Compound	Symmetry	Theory	Theoretical smallest direct gap [eV]
AlHgSeBr	Cm, monoclinic	DD-r²SCANH	3.753
Zn2Y2AsSbO2	P4mm, tetragonal	DFT-PBEsol	0.735